DFT results

ZrGeSiO$_{6}$ (P2, #3) | r2SCAN meta-GGA | mean distance from the Zr site to its 4 nearest neighbours 1.951 Å
zirconium orthosilicate (Cm, #8) | r2SCAN meta-GGA | mean distance from the Zr site to its 4 nearest neighbours 1.949 Å